Simulation summary

At the r²SCAN level, TiNi6Zn5 [P2/m] shows a magnetic moment per atom of 0.0 μ_B/atom.

According to r²SCAN+rVV10, AsRhSe [P213] has a magnetic moment per atom of 0.0 μ_B/atom.

According to r²SCAN+rVV10, GeNSc2 [P63/mmc] has a magnetic moment per atom of 0.0 μ_B/atom.

At the r²SCAN+rVV10 level, lithium trisilicate [Pbcm] shows a magnetic moment per atom of 0.0 μ_B/atom.

At the HSE06+D3 level, Sb2TeSe2 [R3m] shows a magnetic moment per atom of 0.0 μ_B/atom.

According to r²SCAN, P3SeY4 [I4/mmm] has a magnetic moment per atom of 0.0 μ_B/atom.

At the r²SCAN level, NiO2Rb2 [I4/mmm] shows a magnetic moment per atom of 0.0 μ_B/atom.

At the r²SCAN level, Be26HgSe27 [F-43m] shows a magnetic moment per atom of 0.0 μ_B/atom.

According to r²SCAN, Al5Sr3 [P63/mmc] has a magnetic moment per atom of 0.0 μ_B/atom.

At the r²SCAN level, SrPdGe3 [I4mm] shows a magnetic moment per atom of 0.0 μ_B/atom.

At the r²SCAN+rVV10 level, SiTe4Zn2 [I-4] shows a magnetic moment per atom of 0.0 μ_B/atom.

At the r²SCAN level, B4ScV [P6/mmm] shows a magnetic moment per atom of 0.0 μ_B/atom.

At the r²SCAN level, Zr48TiSi15 [P1] shows a magnetic moment per atom of 0.0 μ_B/atom.

At the r²SCAN level, BiN64Ta63 [Fm-3m] shows a magnetic moment per atom of 0.0 μ_B/atom.

At the r²SCAN+rVV10 level, CuGdLiTe4 [P4/nmm] (remark: the magnetic order is undecided) shows a magnetic moment per atom of 0.0 μ_B/atom.

According to r²SCAN+rVV10, AgPt2Se4 [P2/m] has a magnetic moment per atom of 0.0 μ_B/atom.

According to r²SCAN, Cr7Mg16N24Te [Pm] (remark: the magnetic order is undecided) has a magnetic moment per atom of 0.2 μ_B/atom.

At the r²SCANh level, FeMg14O32Si8Sn [P-1] (remark: the magnetic order is undecided) shows a magnetic moment per atom of 0.1 μ_B/atom.

At the r²SCAN+U level, CaLaCrTiO6 [Pc] shows a magnetic moment per atom of 0.0 μ_B/atom.

At the r²SCAN level, Hg4S3Se [C2] shows a magnetic moment per atom of 0.0 μ_B/atom.

At the r²SCAN+rVV10 level, GaHf3N4 [Pm-3m] shows a magnetic moment per atom of 0.0 μ_B/atom.

According to r²SCAN, SrRhO3 [I4/mcm] has a magnetic moment per atom of 0.2 μ_B/atom.

At the HSE06+D3 level, Bi2Pb2STe4 [P-3m1] shows a magnetic moment per atom of 0.0 μ_B/atom.

At the r²SCAN+rVV10 level, Rb3SmP2S8 [P21] (remark: 4f moments left out) shows a magnetic moment per atom of 0.0 μ_B/atom.

According to r²SCANh, Ir6O36PrY17 [P1] (remark: 4f moments left out) has a magnetic moment per atom of 0.0 μ_B/atom.

At the r²SCAN+U level, Ca16GeMo15O48 [P-1] shows a magnetic moment per atom of 0.0 μ_B/atom.

According to r²SCAN, Li3LaP2 [P-3m1] has a magnetic moment per atom of 0.0 μ_B/atom.

According to r²SCAN, antiperovskite CSc3Sn has a magnetic moment per atom of 0.0 μ_B/atom.

According to r²SCAN, IrLi [P-6m2] has a magnetic moment per atom of 0.0 μ_B/atom.

At the r²SCAN level, Ca3In2Ir2 [Pbcm] shows a magnetic moment per atom of 0.0 μ_B/atom.

At the r²SCAN+D4 level, BiI2Sc2 [R-3m] shows a magnetic moment per atom of 0.0 μ_B/atom.

According to r²SCAN+rVV10, Cu4S3Te [Pmn21] has a magnetic moment per atom of 0.0 μ_B/atom.